Relaxed structures from a DFT study of an O vacancy near the interface of orthorhombic Hf0.5Zr0.5O2(100) on amorphous Al2O3

They can include metastable forms and reference structures, such as a clean host or a free molecule. Learned potentials proposed many of the starting structures, and made any amorphous part.

A periodic cell (Al108Hf50O361Zr50, charge +1, net moment 1 μB), relaxed in HSE06:
569
Lattice="11.3553 11.343 0 -11.2586 11.343 0 0 0 24.4208" pbc="T T T"
O -4.144 15.304 0.049
O 7.164 15.305 0.048
O -7.69 8.174 0.116
O 3.62 8.174 0.124
O -3.775 8.678 0.108
O 7.533 8.679 0.111
O -6.823 10.78 0.094
O 4.484 10.779 0.098
O -5.05 12.939 0.097
O 6.258 12.939 0.096
O 1.387 3.392 0.174
O -2.675 6.105 0.171
O 1.431 14.736 0.165
O -6.552 15.838 0.24
O 4.754 15.836 0.233
O -2.628 17.449 0.174
O -1.23 10.072 0.393
O 10.076 10.071 0.39
O -0.167 6.458 0.521
O -9.497 10.987 0.518
O 1.811 10.988 0.523
O -2.267 13.529 0.498
O 9.037 13.529 0.495
O -0.12 17.802 0.517
Zr -4.89 11.105 0.937
Zr 6.417 11.107 0.939
Zr -2.434 4.248 1.145
Zr 4.148 6.383 1.058
Zr -9.342 12.978 1.13
Zr 1.964 12.983 1.127
Zr -2.387 15.59 1.144
Zr 4.197 17.726 1.052
Zr -0.2 8.313 1.227
Zr -0.153 19.656 1.225
Hf 1.08 5.065 1.418
Hf 1.128 16.409 1.412
Hf -3.748 7.213 1.502
Hf -8.057 9.732 1.458
Hf 3.25 9.734 1.465
Hf -1.384 11.96 1.548
Hf 9.923 11.961 1.548
Hf -5.716 14.383 1.466
Hf 5.592 14.386 1.462
Hf -3.703 18.558 1.507
O -7.478 13.174 1.81
O 3.83 13.172 1.806
O -3.149 10.965 1.965
O 8.159 10.964 1.965
O -0.656 4.057 2.083
O 1.54 8.612 2.079
O -0.607 15.399 2.079
O 1.587 19.957 2.074
O -5.377 6.193 2.238
O 5.922 6.209 2.259
O -1.852 7.926 2.42
O -1.805 19.271 2.422
O 0.42 1.149 2.488
O 2.8 5.65 2.525
O -6.217 10.22 2.462
O 5.09 10.221 2.469
O 0.469 12.491 2.487
O 2.846 16.994 2.52
O -3.949 14.761 2.56
O 7.358 14.762 2.559
O -7.449 8.009 2.736
O -5.203 12.567 2.712
O 6.107 12.568 2.707
O 1.63 3.409 2.796
O -2.936 5.673 2.799
O 3.858 8.009 2.752
O 1.68 14.75 2.784
O -2.891 17.017 2.8
O -0.747 10.296 2.877
O -0.698 21.64 2.873
O 0.388 6.42 3.102
O -4.2 8.553 3.1
O 7.107 8.558 3.107
O -8.654 10.957 3.114
O 2.654 10.955 3.12
O 0.432 17.766 3.096
O -1.854 13.124 3.21
O 9.452 13.125 3.209
O -6.371 15.307 3.216
O 4.935 15.302 3.212
Zr -2.508 9.656 3.702
Zr 8.801 9.662 3.703
Zr -6.908 11.979 3.721
Zr 4.4 11.985 3.719
Zr -0.156 2.896 3.776
Zr 2.114 7.431 3.79
Zr -0.102 14.237 3.768
Zr 2.164 18.778 3.783
Zr -4.712 5.136 3.858
Zr -4.66 16.473 3.861
Hf 3.08 4.09 4.114
Hf -1.416 6.372 4.074
Hf -5.973 8.654 4.082
Hf 5.338 8.655 4.092
Hf -10.498 10.902 4.098
Hf 0.809 10.9 4.098
Hf -3.691 13.184 4.07
Hf 7.615 13.197 4.069
Hf 3.128 15.436 4.109
Hf -1.369 17.725 4.07
O -3.559 11.121 4.636
O 7.745 11.129 4.636
O -8.046 13.377 4.641
O 3.248 13.375 4.632
O -1.273 4.348 4.677
O -5.841 6.625 4.708
O 0.976 8.871 4.664
O -1.232 15.692 4.663
O 1.013 20.213 4.656
O 5.497 6.628 4.754
O 0.167 1.29 5.124
O 2.438 5.832 5.129
O -2.069 8.108 5.089
O -6.599 10.394 5.115
O 4.706 10.398 5.124
O 0.217 12.632 5.123
O 2.474 17.178 5.123
O -2.032 19.453 5.089
O -4.302 14.875 5.179
O 7.001 14.887 5.18
O 1.334 3.552 5.42
O -3.194 5.835 5.383
O -7.736 8.13 5.383
O 3.58 8.125 5.402
O -5.433 12.639 5.383
O 5.87 12.651 5.373
O 1.375 14.9 5.405
O -3.161 17.178 5.389
O -0.864 21.72 5.446
O -0.905 10.372 5.452
O -0.155 6.584 5.812
O -4.659 8.868 5.797
O 6.648 8.88 5.808
O -9.192 11.104 5.828
O 2.112 11.1 5.834
O -2.392 13.378 5.824
O 8.91 13.385 5.824
O -6.878 15.659 5.844
O 4.41 15.656 5.836
O -0.118 17.925 5.808
Zr -2.547 4.09 6.412
Zr 4.242 6.368 6.415
Zr -0.282 8.633 6.405
Zr -4.779 10.897 6.39
Zr 6.533 10.918 6.378
Zr -9.294 13.132 6.406
Zr 2.007 13.142 6.4
Zr -2.475 15.427 6.383
Zr 4.288 17.716 6.404
Zr -0.238 19.98 6.401
Hf 0.972 5.148 6.727
Hf -3.53 7.426 6.712
Hf -8.035 9.703 6.74
Hf 3.263 9.71 6.737
Hf -1.262 11.961 6.725
Hf 10.041 11.968 6.722
Hf -5.758 14.212 6.736
Hf 5.555 14.231 6.738
Hf 1.026 16.496 6.719
Hf -3.488 18.778 6.716
O -0.717 4.009 7.322
O -5.217 6.277 7.258
O 1.559 8.598 7.312
O -2.977 10.84 7.326
O 8.325 10.849 7.322
O -7.465 13.091 7.321
O 3.837 13.079 7.304
O -0.658 15.332 7.303
O 1.592 19.951 7.307
O 6.07 6.317 7.374
O 0.466 1.124 7.729
O 2.742 5.674 7.709
O 0.518 12.463 7.73
O -3.984 14.772 7.747
O 2.79 17.023 7.708
O -1.767 7.957 7.763
O -6.245 10.217 7.793
O 5.069 10.216 7.808
O 7.318 14.768 7.752
O -1.731 19.305 7.759
O -2.845 5.678 7.993
O 3.935 7.947 8.034
O -7.398 7.967 8.004
O -0.639 10.199 8.044
O -5.104 12.509 8.05
O 6.197 12.512 8.038
O -2.772 17.004 7.962
O -0.604 21.554 8.036
O 1.624 3.4 8.066
O 1.673 14.744 8.056
O 0.442 17.651 8.446
O 0.405 6.311 8.461
O -4.121 8.529 8.451
O 7.185 8.541 8.456
O -8.602 10.829 8.496
O 2.714 10.824 8.5
O -1.836 13.121 8.483
O 9.469 13.133 8.483
O 4.961 15.335 8.488
O -6.328 15.367 8.493
Zr -4.669 5.166 9.009
Zr 2.144 7.381 9.006
Zr 4.44 11.973 9.044
Zr -0.133 14.213 9.048
Zr -4.539 16.432 8.963
Zr 2.188 18.735 9.009
Zr -0.18 2.867 9.051
Zr -2.439 9.706 9.081
Zr 8.862 9.724 9.08
Zr -6.853 11.923 9.055
Hf -10.465 10.813 9.297
Hf 0.849 10.814 9.304
Hf -1.351 17.739 9.348
Hf 3.126 4.002 9.367
Hf -1.409 6.39 9.357
Hf -5.905 8.575 9.406
Hf 5.39 8.718 9.365
Hf -3.621 13.156 9.43
Hf 7.67 13.198 9.416
Hf 3.161 15.363 9.367
O -5.915 6.539 9.832
O 0.997 20.154 9.927
O -1.185 4.378 10.037
O 1.009 8.811 9.956
O -3.565 11.158 9.994
O 7.723 11.178 9.977
O -8.026 13.321 9.962
O 3.257 13.332 9.954
O -1.19 15.717 9.993
O 2.505 5.743 10.245
O 2.511 17.085 10.24
O 0.221 1.195 10.294
O 0.271 12.536 10.29
O -4.194 14.907 10.328
O 7.105 14.943 10.331
O -1.985 8.116 10.416
O -1.954 19.458 10.41
O -3.223 5.889 10.546
O -6.546 10.331 10.507
O 4.742 10.376 10.499
O -3.235 17.233 10.498
O 3.686 8.011 10.643
O -0.969 10.427 10.636
O 10.318 10.435 10.633
O 1.333 3.485 10.729
O -7.766 8.063 10.663
O -5.498 12.68 10.732
O 5.804 12.71 10.726
O 1.357 14.833 10.722
O -4.51 8.893 11.008
O 6.775 8.917 10.976
O -0.174 6.616 11.185
O -9.178 10.927 11.191
O 2.135 10.933 11.199
O -2.343 13.359 11.17
O 8.952 13.368 11.166
O -6.851 15.588 11.226
O 4.426 15.582 11.234
O -0.137 17.954 11.174
Zr -9.377 12.898 11.533
Zr 1.921 12.907 11.535
Zr -2.632 15.499 11.645
Zr 4.157 17.624 11.641
Zr -2.696 4.159 11.657
Zr 4.024 6.231 11.711
Zr -0.236 8.751 11.658
Zr -4.787 10.848 11.715
Zr 6.522 10.874 11.704
Zr -0.194 20.1 11.652
Hf 0.735 5.021 11.901
Hf 0.846 16.401 11.9
Hf -3.4 18.767 11.921
Hf -3.425 7.416 11.969
Hf -7.912 9.536 12.12
Hf 3.388 9.518 12.103
O 5.871 6.84 12.233
Hf -1.246 11.947 12.19
Hf 10.058 11.954 12.182
Hf -5.936 14.051 12.24
Hf 5.358 14.074 12.247
O -5.4 6.845 12.342
O -0.887 4.11 12.695
O 2.288 5.915 12.744
O -2.859 10.68 12.721
O 8.435 10.682 12.707
O -0.816 15.468 12.656
O 2.405 17.274 12.729
O 1.523 8.526 12.782
O -7.851 13.324 12.779
O 3.451 13.325 12.776
O 1.555 19.88 12.787
O 0.386 1.646 12.925
O 0.433 12.987 12.93
O -4.157 14.71 12.954
O 7.149 14.703 12.967
O -3.006 5.702 13.101
O -1.625 8.085 13.134
O 5.194 9.748 13.145
O -0.171 10.346 13.114
O -2.967 17.055 13.056
O -1.59 19.43 13.117
O -0.135 21.697 13.107
O -6.1 9.789 13.178
O -5.161 12.246 13.225
O 6.125 12.233 13.223
O -7.49 7.706 13.431
O 3.801 7.656 13.435
Al 5.614 7.805 13.848
O 7.371 8.248 13.784
O -3.918 8.258 13.832
O -1.878 1.948 13.922
O 1.344 3.87 13.923
Al -5.678 7.802 13.894
O -8.435 10.436 13.904
O 2.885 10.419 13.894
O -1.829 13.309 13.91
Al -0.298 14.328 13.947
O 1.405 15.223 13.906
Al -0.346 2.962 13.973
Al 2.159 18.506 14.049
Al 2.082 7.15 14.071
Al -2.638 9.508 14.094
Al 8.661 9.496 14.069
O 4.453 15.145 14.142
O -6.871 15.163 14.13
Al 2.872 2.907 14.203
Al 1.21 9.916 14.202
Al 2.926 14.255 14.199
Al 1.249 21.257 14.199
Al -3.34 14.065 14.36
Al 7.975 14.065 14.37
O 0.296 6.373 14.494
O 0.357 17.718 14.455
O 5.92 6.085 14.736
Al -3.582 17.091 14.716
Al -1.079 18.706 14.728
Al -3.628 5.738 14.756
O -5.381 6.081 14.794
Al -1.138 7.364 14.755
Al -4.864 11.67 14.856
Al 6.444 11.669 14.854
Al -7.099 9.943 15.021
Al 4.21 9.934 15.019
Al 4.466 5.191 15.198
Al 4.516 16.522 15.206
O 1.576 8.43 15.292
O -3.534 10.549 15.276
O 7.764 10.531 15.259
O 2.799 17.161 15.35
O 1.63 19.767 15.289
O -3.208 4.136 15.419
Al 0.949 4.958 15.421
O 2.742 5.817 15.356
O -1.277 9.063 15.406
O -3.167 15.492 15.391
Al 1.008 16.315 15.403
O -1.227 20.399 15.387
O -6.035 8.525 15.493
O 5.273 8.516 15.468
O 7.049 13.148 15.498
O -4.262 13.155 15.497
O -0.509 3.855 15.609
O -10.536 10.974 15.638
O 0.781 10.977 15.64
O -8.937 13.446 15.562
O 2.377 13.455 15.559
O -0.46 15.221 15.582
O -2.398 6.608 15.739
O -2.346 17.95 15.706
O -6.251 11.318 15.814
O 5.056 11.311 15.807
O -8.074 9.93 16.535
O 3.236 9.925 16.532
Al -9.615 12.242 16.521
Al 1.705 12.248 16.516
Al -0.293 9.972 16.592
Al -1.9 15.341 16.645
Al -0.251 21.305 16.584
Al -1.944 3.976 16.677
O 4.442 4.908 16.948
Al -5.19 8.149 17.004
Al 6.115 8.145 16.984
Al 2.2 8.636 16.958
Al -3.098 10.305 16.972
Al 8.203 10.298 16.956
O 4.484 16.241 16.956
Al 2.249 19.979 16.954
O 1.16 5.229 17.233
Al -3.934 13.334 17.194
Al 7.369 13.328 17.197
O 1.205 16.579 17.221
O -2.238 2.317 17.297
O -3.455 8.63 17.338
O 7.851 8.622 17.318
O -2.183 13.679 17.264
O -4.665 6.461 17.432
O -1.495 10.911 17.445
O 9.803 10.894 17.436
O -4.615 17.801 17.406
Al 2.914 5.66 17.489
Al -6.977 10.999 17.502
Al 4.334 10.992 17.498
Al 2.959 17.003 17.488
Al -2.758 6.88 17.684
Al -2.711 18.222 17.664
O 0.453 1.369 17.765
O 3.082 7.38 17.774
O 0.708 9.168 17.813
O -3.953 11.644 17.766
O 7.337 11.631 17.75
O 0.517 12.729 17.755
O 3.126 18.722 17.777
O 0.753 20.508 17.808
O -5.968 9.418 17.931
O 5.342 9.411 17.921
O -8.48 11.975 17.861
O 2.832 11.971 17.858
O -4.818 14.574 17.887
O 6.486 14.57 17.889
Al -5.323 16.208 17.908
Al 5.978 16.205 17.913
O -2.325 5.078 17.996
O -2.285 16.425 17.977
Al 10.143 12.524 18.231
Al -1.15 12.557 18.189
O -0.985 7.151 18.267
O -0.941 18.492 18.257
Al 0.206 5.853 18.604
Al 0.25 17.193 18.596
O -6.207 11.644 19.006
O 5.099 11.628 19.01
Al -9.627 12.424 19.182
Al 1.682 12.419 19.181
O 3.099 5.343 19.306
Al 0.037 8.338 19.313
O 3.139 16.682 19.305
Al 0.08 19.678 19.306
O 1.209 7 19.491
Al -4.379 11.447 19.477
Al 6.933 11.445 19.467
O 1.248 18.339 19.491
Al -6.321 9.214 19.615
Al 4.994 9.22 19.609
O -3.333 6.806 19.727
O -5.407 16.288 19.673
O 5.895 16.283 19.678
O -3.289 18.147 19.723
O -1.127 2.11 19.783
O 1.662 2.838 19.753
O -0.466 4.731 19.782
Al 3.05 7.245 19.767
O -8.097 9.196 19.843
O 3.216 9.2 19.84
O -1.091 13.436 19.766
O 1.705 14.176 19.753
O -0.426 16.063 19.765
Al 3.091 18.584 19.765
O -6.327 7.476 19.872
O 4.984 7.481 19.871
Al -2.275 5.137 19.964
O -10.789 11.182 19.99
O 0.519 11.18 19.988
O 8.815 11.516 20.012
Al -2.233 16.478 19.955
O -1.479 8.901 20.147
O -2.524 11.5 20.067
O -1.437 20.243 20.142
Al 3.082 15.217 20.248
O -3.201 3.7 20.32
Al 3.036 3.879 20.251
Al -5.009 6.459 20.348
O -6.825 14.178 20.335
O 4.482 14.172 20.331
O -3.151 15.038 20.316
Al 0.069 3.196 20.417
Al 6.297 6.461 20.352
O -4.914 10.015 20.363
O 6.408 10.015 20.361
Al -6.827 12.422 20.447
Al 4.478 12.416 20.447
O -4.475 12.978 20.366
O 6.845 12.972 20.36
Al 0.106 14.528 20.406
O -8.507 11.882 20.514
O 2.8 11.881 20.514
Al -5 14.726 20.473
Al 6.308 14.721 20.474
Al -2.684 13.306 20.643
Al 8.633 13.318 20.64
Al -1.076 10.594 20.67
Al 10.238 10.587 20.667
Al -9.26 10.236 20.751
Al 2.049 10.234 20.753
O 0.822 8.935 20.979
O 0.862 20.281 20.976
Al -2.407 7.697 21.149
Al -2.36 19.037 21.146
O -1.992 5.994 21.571
O -1.945 17.334 21.565
O 3.033 7.171 21.814
O 3.076 18.512 21.81
O 2.496 4.293 21.943
O 2.542 15.631 21.939
O -3.568 8.713 22.042
O 7.738 8.709 22.043
O -6.268 11.642 21.97
O 5.04 11.638 21.969
O 0.201 2.756 22.127
O -4.894 6.26 22.085
Al -4.998 10.296 22.113
Al 6.31 10.294 22.113
O 0.24 14.094 22.118
O -4.85 17.604 22.089
O -5.046 14.875 22.287
O 6.263 14.869 22.287
Al 0.265 8.114 22.416
O -8.529 10.091 22.422
O 2.78 10.091 22.424
O -1.021 10.558 22.423
O 10.277 10.56 22.419
O -2.541 13.409 22.413
O 8.77 13.407 22.41
O 0.51 17.695 22.45
Al 0.313 19.452 22.412
O 0.463 6.356 22.453
O -6.016 8.89 22.566
O 5.293 8.89 22.57
Al 2.169 17.24 22.649
Al 2.122 5.902 22.652
Al -7.719 8.548 22.806
Al 3.59 8.549 22.813
Al 1.776 2.977 22.921
O -1.445 7.983 22.907
Al 1.816 14.314 22.913
O -1.398 19.323 22.902
Al -4.717 7.782 23.117
Al 6.59 7.782 23.122
Al -7.629 11.479 23.108
Al 3.68 11.479 23.111
Al -1.249 6 23.295
Al -1.204 17.342 23.292
Al -1.133 2.467 23.425
Al -2.465 9.577 23.411
Al 8.84 9.576 23.411
O -3.892 10.863 23.401
O 7.415 10.862 23.399
O -8.538 12.942 23.396
O 2.765 12.94 23.392
Al -3.99 13.848 23.384
Al -1.088 13.81 23.425
Al 7.323 13.846 23.386
Al -5.204 16.33 23.415
Al 6.103 16.329 23.41
O -1.27 4.224 23.783
O 0.808 8.936 23.84
Al 0.237 10.674 23.825
O -1.225 15.568 23.781
O 0.853 20.279 23.836
Al 0.282 22.016 23.822
O -0.173 1.089 24.232
O -0.122 12.433 24.232
O -5.38 6.685 24.341
O 2.428 5.827 24.38
O 5.931 6.683 24.351
O 2.476 17.169 24.375
